r2SCAN predicts that a (10-14)-oriented Ca7PbZr8(BO3)16 surface (R-3) has a surface energy of 0.9 J/m².
r2SCAN gives PdAl3 (P21/m) a formation energy of -0.5 eV per atom.
r2SCAN predicts that a (001)-oriented TiCu3 surface (P4/nmm) has a surface energy of 1.7 J/m².
r2SCAN predicts that MnCo3Si4 (R3) has a density of 6.61 g/cm³, an energy above competing phases of 32 meV/atom, a cohesive energy of 4.93 eV/atom and a states at Fermi level of 0.07 per eV per atom.